Simulation summary

## Ge(100)-(2×1) fully covered by OH–Ge–Ge–H dimers, all oriented the same way within the row, etch step (*Ge)2(*GeH)Ge(OH) + HF(g) + H2O(g) → (*Ge)(*GeH)GeF(OH) + *GeH + H2O(g) (HF breaking the Ge-Ge back bond, with H2O as the proton's relay), at the Ge initially bonded to O at 1.80 Å and to Ge at 2.44, 2.45 and 2.52 Å, breaking its 2.44 Å bond, 1.28 nm² cell
rev-vdW-DF2//r2SCAN+rVV10 results
remark: not checked against measurements
co-adsorption energy of both molecules before reaction (negative if bound): -1.54 eV
reaction energy (from the separated reactants to the separated products): -0.05 eV
reaction energy (from the separated reactants to the separated products, at the best site found): -0.11 eV
reaction energy (from the separated reactants to the adsorbed products, before desorption): -0.60 eV
desorption energy of the gaseous product: 0.55 eV

## (0001) surface of β-Si3N4 terminated by OH (6.0 nm⁻²) and NH (6.0 nm⁻²), etch step (*N)Si(OH)3 + H2O(g) + H2O(g) → *NH + H2O(g) + Si(OH)4(g) (H2O breaking the last Si-N back bond, with a second H2O as the proton's relay; once the site has reacted with 2 H2O), 1.50 nm² surface cell
HSE06-D3(BJ)//r2SCAN+rVV10 with a CCSD(T) cluster correction results
remark: not checked against measurements; the reference surface relaxed to a lower form; the surface is metastable, as it has a lower form
co-adsorption energy of both molecules before reaction (negative if bound): -1.07 eV
reaction energy (from the separated reactants to the separated products): 0.01 eV
reaction energy (from the separated reactants to the adsorbed products, before desorption): -1.43 eV
desorption energy of both gaseous products: 1.44 eV

## α-cristobalite SiO2(101) slab terminated with Cl at an areal density of 4.9 nm⁻², etch step (*O)3SiCl + HF(g) + HF(g) → (*O)2SiClF + *OH + HF(g) (HF breaking the Si-O back bond, with a second HF as the proton's relay), 1.63 nm² surface cell
r2SCAN+rVV10 results
remark: not checked against measurements
co-adsorption energy of both molecules before reaction (negative if bound): -0.68 eV
reaction energy (from the separated reactants to the separated products): 0.48 eV
reaction energy (from the separated reactants to the separated products, at the best site found): -0.40 eV
reaction energy (from the separated reactants to the adsorbed products, before desorption): 0.27 eV